Simulation summary

alpha-Na2PtO3 (for T = 300 K) was studied in DFT-r2SCAN, where its a-axis lattice thermal conductivity of a single 100 nm grain equals 9.1 W/(m·K), its lattice thermal conductivity along the b axis within a single 100 nm grain equals 8.9 W/(m·K) and its lattice thermal conductivity along the c axis within a single 100 nm grain equals 3.0 W/(m·K).
Within DFT-r2SCAN, Ho2O2S (holmium oxysulfide) (space group P-3m1) (for T = 600 K) is found to have an a-axis lattice thermal conductivity of a single 100 nm grain of 6.0 W/(m·K), a lattice thermal conductivity along the b axis within a single 100 nm grain of 6.0 W/(m·K) and a lattice thermal conductivity along the c axis within a single 100 nm grain of 3.1 W/(m·K).